Simulation summary

Ge₂HfO₈Zr (space group #12) | GGA-PBEsol | θD from the mean sound velocity 523.9 K
wurtzite-derived zinc silicon nitride, uniaxially strained by +1.5% along [100], zero transverse strain | GGA-PBEsol | effective mass of electrons 0.32 m0
pyrite-type ZnSe2 (space group Pa-3) | PET-MAD-S 1.6 (machine-learned potential) | bulk modulus B 63 GPa
ordered W₀.₅Mo₀.₅Al₅ (space group #149), +1% equibiaxial strain in (101̄0) | GGA-PBE | c 8.974 angstrom | theoretical density 4.844 g cm⁻³ | mean NN distance 2.773 angstrom | shortest center-to-vertex distance in the Mo coordination polyhedron 2.769 angstrom | distance from molybdenum to the furthest atom in its first coordination sphere 2.855 angstrom | lattice strain Δd/d0 of the (101̄0) planes -0.507 %
ordered Hf₀.₅Ti₀.₅N (space group #187) | GGA-PBEsol | average volume per atom 10 Å^3/atom
ordered AlSe₀.₇₅S₀.₂₅ (space group #156), fixed Ga₄Se₃S cell | PBE+D3 | calculated Eg 1.0 eV
Hg₄S₅Se₃Zn₄ (space group #8), +3% uniaxial deformation along [100] | WC | E_strain 3.188 meV per atom | uniaxial stress (+ tensile, − compressive) 1.500 GPa
ordered SnS₁.₅Se₀.₅ (space group #6), fixed W₂S₃Se cell | SCAN | density of states N(E) averaged over approximately EF ± 0.2 eV 0.307 states/eV per atom
Co₃Mn₂S₂ (space group #166) | GGA-PBEsol | magnetic moment 1.0 μB/atom
AuCu₇O₄ (space group #10) | r2SCAN+rVV10 | formation energy -0.4 eV/atom
Co₃Ta (space group #166), under 5 GPa | GGA-PBEsol | volumetric strain -1.737 %
HfPtSe₄ (space group #164) | rev-vdW-DF2 | density of states N(E) averaged over approximately EF ± 0.2 eV 0.105 states/eV per atom